HSE06 gives Al substituting for Zn (site 3 of 3) in CaZn11 (I41/amd) (1 in 22) a substitution energy of 0.16 eV.

PBEsol gives antimony at the tin position (SbSn) in SnZn2Rh4Si (P4/mmm, #123) (1 of 4 replaced) a substitution energy of 0.54 eV.

HSE06+D3(BJ) predicts that bromine at the selenium position (BrSe) (next to 3 Hf) in ZrHf2S4Se2 (P3m1, #156) (1 of 8 replaced) has a substitution energy of 0.02 eV.

vdW-DF-cx predicts that ruthenium at the magnesium position (RuMg) in cubic MgO2 (1 of 8 replaced) (remark: doubtful: it includes the strain energy of another functional's geometry) has a substitution energy of 4.10 eV.

HSE06 gives germanium at the iron position (GeFe) in clinopyroxene FeLiSi2O6 (C2/c, #15) (1 of 4 replaced) (remark: not the ground state; doubtful: two programs disagree under PBEsol) a substitution energy of 1.01 eV.

HSE06 gives bismuth at the arsenic position (BiAs) (site 2 of 2) in Ga7P3As4 (R3, #146) (1 of 8 replaced) (remark: doubtful: it includes the strain energy of another functional's geometry) a substitution energy of 1.37 eV.

r²SCAN gives Se substituting for S in a sheet of YSI (1 in 12) a substitution energy of 0.47 eV.

HSE06 predicts that Mo substituting for Se in β-InSe (P63/mmc) (1 in 16) (remark: doubtful: it includes the strain energy of another functional's geometry) has a substitution energy of 5.68 eV.

LDA predicts that bismuth at the yttrium position (BiY) in YB6 (Pm-3m, #221) (1 of 8 replaced) (remark: doubtful: it includes the strain energy of another functional's geometry) has a substitution energy of 6.65 eV.

r²SCAN gives lithium at the silicon position (LiSi) in Hf5Si3 (P63/mcm, #193) (1 of 12 replaced) a substitution energy of 3.27 eV.

r²SCAN predicts that barium at the lanthanum position (BaLa) in AlYLaMg (F-43m, #216) (1 of 8 replaced) (remark: doubtful: it includes the strain energy of another functional's geometry) has a substitution energy of 1.06 eV.

BEEF-vdW predicts that Cr substituting for V in YVO4 (I41/amd) (1 in 8) (remark: doubtful: it includes the strain energy of another functional's geometry) has a substitution energy of 2.57 eV.

PBEsol gives osmium at the iron position (OsFe) (next to 7 Fe, 3 Ni and 4 P) in NiFe2P (P1, #1) (1 of 16 replaced) (remark: doubtful: it relaxed to a cell whose proportions differ from the given one's by over 8%) a substitution energy of 1.10 eV.

r²SCAN predicts that zirconium at the lutetium position (ZrLu) in LuH3 (P-3c1, #165) (1 of 6 replaced) has a substitution energy of 1.02 eV.

PBEsol predicts that antimony at the arsenic position (SbAs) in SnRh2BaAs (I4mm, #107) (1 of 5 replaced) has a substitution energy of 0.60 eV.

mBEEF predicts that Ag substituting for Ti in L12 TiIr3 (Pm-3m) (1 in 8) has a substitution energy of 5.63 eV.

HSE06 predicts that osmium at the iron position (OsFe) (site 1 of 4) in GaFe8Sc3 (Cm, #8) (1 of 24 replaced) (remark: doubtful: it includes the strain energy of another functional's geometry) has a substitution energy of -0.33 eV.

PBEsol gives phosphorus at the oxygen position (PO) in K2H2MnOF5 (P21/m, #11) (1 of 4 replaced) (remark: not the ground state) a substitution energy of 5.29 eV.

PBEsol gives platinum at the nickel position (PtNi) in GaNi2O4 (I41/amd, #141) (1 of 8 replaced) a substitution energy of 1.23 eV.

PBEsol gives Al substituting for Ge in stannite Cu2CdGeSe4 (I-42m) (1 in 4) a substitution energy of -1.25 eV.

PET-MAD-S 1.6 (machine-learned potential) gives Zr substituting for La in LaPdSn (Pnma) (1 in 8) a substitution energy of 1.18 eV.

HSE06 predicts that aluminum at the gallium position (AlGa) (next to 6 Ga, 3 Rh, 4 Ru and 1 Sc) in Ga4RhRu2Sc (R-3m, #166) (1 of 16 replaced) (remark: doubtful: it includes the strain energy of another functional's geometry) has a substitution energy of -0.68 eV.

BEEF-vdW predicts that cobalt at the arsenic position (CoAs) (3-fold site) in As2Se3 (C2/m, #12) (1 of 12 replaced) has a substitution energy of 0.56 eV.

r2SCAN+SOC predicts that Bi substituting for Nb (site 2 of 2) in NbPt3 (P21/m) (1 in 8) (remark: doubtful: it includes the strain energy of another functional's geometry) has a substitution energy of 3.53 eV.